First-principles data

crystal; case; method; remark; number of free electrons per dopant atom
Ge-site-doped SiGe (F-43m) with 3.7×10²⁰ Bi atoms per cm³ (1.56% of that sublattice); ordered alloy supercell, periodic charge-neutral doping, pristine r2SCAN lattice constants, SOC not included; TASK on r²SCAN geometries; not checked against measurements; 1
3C-SiC (F-43m) with Sb on 0.926% of the C sites (4.5×10²⁰ cm⁻³); periodic array of neutral dopants, at the undoped r2SCAN lattice, no spin-orbit coupling; TASK on r²SCAN geometries; not checked against measurements; 1
3C-SiC (F-43m) with P on 1.56% of the Si sites (7.6×10²⁰ cm⁻³); periodic array of neutral dopants, at the undoped r2SCAN lattice, no spin-orbit coupling; TASK on r²SCAN geometries; not checked against measurements; 1
Y-substituted ZnO (P63mc, Zn-site dopant fraction 6.25%, dopant concentration 2.6×10²¹ cm⁻³); periodic neutral impurities, r2SCAN lattice of the undoped host, spin-orbit coupling neglected; LAK on r²SCAN geometries; not checked against measurements; 1
3C-SiC (space group F-43m) doped with 1.8×10²¹ cm⁻³ As occupying 3.7% of the C sites; periodic neutral impurities, r2SCAN lattice of the undoped host, spin-orbit coupling neglected; LAK on r²SCAN geometries; not checked against measurements; 1
β-Ga2O3 (space group C2/m) doped with 6.3×10²⁰ cm⁻³ Cl substituting for 1.11% of the O; periodic array of neutral dopants, site beside 3 Ga (1 of them tetrahedral), at the undoped r2SCAN lattice, no spin-orbit coupling; TASK on r²SCAN geometries; not checked against measurements; 1
Bi-doped Ge (Fd-3m, 6.8×10²⁰ cm⁻³, 1.56 at.% substitutional Bi); neutral dopants on a regular lattice, r2SCAN cell of the dopant-free crystal, SOC off, L valley used for the CBM; HSE06 on r²SCAN geometries; not checked against measurements; 1
N-doped 4H-SiC (P6₃mc, 1.56% of C sites substituted, 7.6×10²⁰ cm⁻³); uncharged dopants in a regular array, each on a quasi-cubic site next to 4 silicon atoms, r2SCAN lattice as before doping, 3m symmetry at the dopant, SOC ignored; TASK on r²SCAN geometries; "not checked against measurements; another form is close in energy, and other methods may prefer it"; 1
InGaZnO4 (space group R3m) doped with 3.1×10²¹ cm⁻³ Ta on 25% of the Ga sites; crystalline, separate Ga and Zn layers, periodic dopants (q = 0), undoped r2SCAN cell, w/o SOC; HSE06 on r²SCAN geometries; "not checked against measurements; one dopant per cell can't show mixed charge states; dopant states pin the Fermi level, so the carrier count is an estimate"; 1.46
Ia-3 In2O3 containing 1.9×10²¹ Nb atoms/cm³ in place of 6.25% of the In atoms; r2SCAN cell dimensions of the dopant-free crystal, periodic neutral dopants on 6-coordinate sites with O ligands, local point group 2, spin-orbit effects excluded; HSE06 on r²SCAN geometries; "not checked against measurements; another form is close in energy, and other methods may prefer it; one dopant per cell can't show mixed charge states"; 1
InGaZnO4 (space group R3m) with 6.25% Ti substitution on the Ga sublattice (7.7×10²⁰ cm⁻³); crystalline, separate Ga and Zn layers, periodic dopants (q = 0), undoped r2SCAN cell, w/o SOC; TASK on r²SCAN geometries; "not checked against measurements; one dopant per cell can't show mixed charge states; dopant states pin the Fermi level, so the carrier count is an estimate"; 0.88
3C-SiC (space group F-43m) doped with 3.0×10²¹ cm⁻³ P occupying 6.25% of the C sites; periodic neutral impurities, r2SCAN lattice of the undoped host, spin-orbit coupling neglected; LAK on r²SCAN geometries; not checked against measurements; 1
3C-SiC (space group F-43m) doped with 1.8×10²¹ cm⁻³ P occupying 3.7% of the C sites; periodic neutral impurities, r2SCAN lattice of the undoped host, spin-orbit coupling neglected; r²SCAN; not checked against measurements; 1
hexagonal ZnO (P63mc) in which Ge substitutes for 2.08% of the Zn (dopant concentration 8.8×10²⁰ cm⁻³); periodic neutral impurities, r2SCAN lattice of the undoped host, spin-orbit coupling neglected; LAK on r²SCAN geometries; not checked against measurements; 2
InGaZnO4 (space group R3m) with 6.25% Ta substitution on the Ga sublattice (7.7×10²⁰ cm⁻³); crystalline, separate Ga and Zn layers, periodic dopants (q = 0), undoped r2SCAN cell, w/o SOC; r²SCAN; not checked against measurements; 2
InGaZnO4 (space group R3m) doped with 1.4×10²¹ cm⁻³ Sb on 11.1% of the Zn sites; crystalline, separate Ga and Zn layers, periodic dopants (q = 0), undoped r2SCAN cell, w/o SOC; HSE06 on r²SCAN geometries; "not checked against measurements; one dopant per cell can't show mixed charge states"; 1